First-principles data

Within optB88-vdW//rev-vdW-DF2, the CH3C(C)C(C)CH3* + O* → CH3C(C)C(C)CH2* + OH* step on the (10-11) surface of Ru (remark: the same calculation in rev-vdW-DF2 missed its lab check) is found to have an activation energy Ea (reference: reactants adsorbed separately) of 1.12 eV.
Within rev-vdW-DF2, conversion of surface-bound cyclo[C(CH)CHCHCHCHCH] to cyclo[C(C)CHCHCHCHCH] by O adatoms, with OH* as co-product, on Mo(110) (remark: this method missed its lab check) is found to have an activation energy Ea (reference: reactants adsorbed separately) of 1.31 eV.
Rh(acac)3* + O* → Rh(CH3C(O)CHC(CH2)O)(acac)2* + OH* on Rh(211) (acac: acetylacetonate) was studied in optB88-vdW//rev-vdW-DF2 (remark: the same calculation in rev-vdW-DF2 missed its lab check), where its activation energy Ea (reference: reactants adsorbed separately) equals 1.30 eV.
Within RPBE//rev-vdW-DF2, the reaction Ta(N(CH3)2)(NH)* + H* → Ta(NH)* + HN(CH3)2* on N-terminated ε-TaN(10-11) (remark: the saddle is only one stage's, and another may be higher; DFT didn't follow the whole path) is found to have an activation energy Ea (reference: reactants adsorbed separately) of 2.00 eV.
the elementary step TiF4* + AlH3* → AlH3F* + TiF3* on the Al-terminated (110) surface of γ-TiAl was studied in rev-vdW-DF2 (remark: this method missed its lab check), where its activation energy Ea (reference: reactants adsorbed separately) equals 0.58 eV.
Within optB88-vdW//rev-vdW-DF2, the CHCHCHCCHO* + O* → CCHCHCCHO* + OH* step on the (111) surface of Ir (remark: the same calculation in rev-vdW-DF2 missed its lab check) is found to have an activation energy Ea (reference: reactants adsorbed separately) of 1.48 eV.
the reaction AlH(CH3)2F* + IrF5* → Ir(CH3)F5* + AlH(CH3)F* on Al/Ir-terminated IrAl(110) was studied in r2SCAN+rVV10//rev-vdW-DF2 (remark: the same calculation in rev-vdW-DF2 missed its lab check; a bond is so stretched that an adsorbate may be little more than its pieces; the barrier may be far too high, as the path may not begin at the reactant's lowest pose; only an estimate, as no saddle converged), where its activation energy Ea (reference: reactants adsorbed separately) equals 1.92 eV.
Within rev-vdW-DF2, the reaction SiF* + H* → HF* + Si* on Mo/Si-terminated tetragonal MoSi2(110) (remark: this method missed its lab check; a lower path, on which other bonds change too, may exist) is found to have an activation energy Ea (reference: reactants adsorbed separately) of 2.00 eV.
Within optB88-vdW//rev-vdW-DF2, the Langmuir–Hinshelwood step Al(N(CH3)2)2* + TiI4* → Al(N(CH3)2)2I* + TiI3* on the Al-terminated Al3Ti(110) slab (remark: the same calculation in rev-vdW-DF2 missed its lab check; the saddle is only one stage's, and another may be higher; DFT didn't follow the whole path) is found to have an activation energy Ea (reference: reactants adsorbed separately) of 0.15 eV.
Within RPBE//rev-vdW-DF2, the formation of SiH3SiH2SiH2* and HI* from Si3H8* and I* on the silicon-terminated TiSi(210) surface (indexed with b < c < a) (remark: an adsorbate has partly split) is found to have an activation energy Ea (reference: reactants adsorbed separately) of 1.22 eV.
Within r2SCAN+rVV10//rev-vdW-DF2, the elementary step Mo(NH)I2* + H* → Mo(NH)I* + HI* on β-Mo2N(001) with mixed Mo/N termination (remark: the same calculation in rev-vdW-DF2 missed its lab check; the program warned about an electronic state; only an estimate, as no saddle converged) is found to have an activation energy Ea (reference: reactants adsorbed separately) of 2.29 eV.
the surface reaction Al(C2H5)3Cl(ads) + NiCl(ads) → Al(C2H5)2Cl(ads) + Ni(C2H5)Cl(ads) on Al/Ni-terminated NiAl(110) was studied in RPBE//rev-vdW-DF2 (remark: only an estimate, as no saddle converged; the top lies below the separated reactants or products), where its activation energy Ea (reference: reactants adsorbed separately) equals -0.09 eV.